Calculated properties

Mg3V2O8 (Cmce), W substituting for Mg (site 1 of 2), 1 in 6 by PBEsol (remark: doubtful: the moment doesn't fit the electron count, so bands are partly filled on this k-mesh) => calculated widest gap near the Fermi level 2.324 eV, calculated gap between filled and empty levels 0.000 eV [lab value: undoped Mg3V2O8 (Cmce): optical gap = 3.85 eV (fundamental absorption boundary, optical absorption)]
rhombohedral Ba6Ni5O15 (R32), Ni-site As (site 2 of 3), 1 in 5 by HSEsol (remark: doubtful) => calculated widest gap near the Fermi level 1.654 eV
β-As2Te3 (R-3m), Ta substituting for As, 1 in 14 by HSE06+D3(BJ) => calculated widest gap near the Fermi level 0.363 eV, calculated gap between filled and empty levels 0.000 eV, net spin moment of the cell 2 μB, largest spin moment on one atom 0.931 μB [lab value: undoped As2Te3 (amorphous): optical gap = 0.83 eV (298 K, from (αħω)^1/2 extrapolation)]
monoclinic AcNa2Se4Y (P2/m) by HSE06 => calculated widest gap near the Fermi level 2.950 eV, calculated gap between filled and empty levels 2.950 eV